Calculated properties

OH-terminated α-quartz SiO₂(0001) (9.7 geminal silanols/nm²), etch step (*O)2Si(OH)2 + HF(g) + HF(g) → (*O)2SiF(OH) + HF(g) + H2O(g) (HF replacing OH, with a second HF as the proton's relay), in-plane supercell area: 1.44 nm2 by rev-vdW-DF2//r²SCAN+rVV10 (remark: r2SCAN+rVV10 missed its lab check on barriers) -> barrier height measured from the adsorbed state 0.86 eV